Computed values

Q: What does r²SCAN, for its lowest face give for Sc4C2Se [R-3m, no. 166]?
A: The specific surface energy is 0.94 J/m2 and the work function Φ is 3.38 eV.

Task: estimate the r²SCAN, for its lowest face result for ordered Hf1.5Zr0.5C [R-3m, no. 166].
Answer: specific surface energy 1.99 J/m2 and work function Φ 3.64 eV

Q: What does r²SCAN, for its lowest face give for Ta3ZrC4 [I4/mmm, no. 139]?
A: The specific surface energy is 1.68 J/m2 and the work function Φ is 3.42 eV.

Q: What does r²SCAN+U, for its lowest face give for Y2MoO6 [C2/c]?
A: The specific surface energy is 0.87 J/m2 and the ionisation energy (IE) for this crystal face is 6.51 eV.

Q: What does r²SCAN, for its lowest face give for Sc6S5 [C2/m, no. 12]?
A: The specific surface energy is 0.70 J/m2 and the work function Φ is 2.80 eV.

Q: What does r²SCAN, for its lowest face give for Co2LaAs2 [I4/mmm, no. 139]?
A: The specific surface energy is 0.82 J/m2 and the work function Φ is 3.93 eV.

Task: estimate the r²SCAN, for its lowest face result for MnCo2In8 [Cmmm].
Answer: specific surface energy 0.77 J/m2 and work function Φ 3.82 eV

Task: estimate the r²SCAN, for its lowest face result for CuNb2Si2 [Immm, no. 71].
Answer: specific surface energy 1.76 J/m2 and work function Φ 4.34 eV

Task: estimate the r²SCAN, for its lowest face result for Sc3CoO7 [Amm2, no. 38].
Answer: specific surface energy 1.04 J/m2 and work function Φ 6.24 eV

Task: estimate the r²SCAN+rVV10, for its lowest face result for ZnBa4 [I4/mmm, no. 139].
Answer: specific surface energy 0.36 J/m2 and work function Φ 2.58 eV

Task: estimate the r²SCAN, for its lowest face result for Sr4LaO10B3 [Cm, no. 8].
Answer: specific surface energy 0.66 J/m2

Task: estimate the r²SCAN+U, for its lowest face result for Tl3MnO4 [P63].
Answer: specific surface energy 0.15 J/m2 and ionisation energy (IE) for this crystal face 4.85 eV

Task: estimate the r²SCAN+rVV10, for its lowest face result for chalcopyrite ZnSnP2 [I-42d].
Answer: specific surface energy 0.96 J/m2 and ionisation energy (IE) for this crystal face 5.38 eV

Q: What does r²SCAN, for its lowest face give for AlZn2Pd5 [Pbam, no. 55]?
A: The specific surface energy is 1.48 J/m2 and the work function Φ is 4.68 eV.

Task: estimate the r²SCAN, for its lowest face result for MAX-phase GaTi2C.
Answer: specific surface energy 2.01 J/m2 and work function Φ 3.96 eV

Q: What does r²SCAN+rVV10, for its lowest face give for Co13Fe2 [P-1, no. 2]?
A: The specific surface energy is 2.75 J/m2 and the work function Φ is 5.17 eV.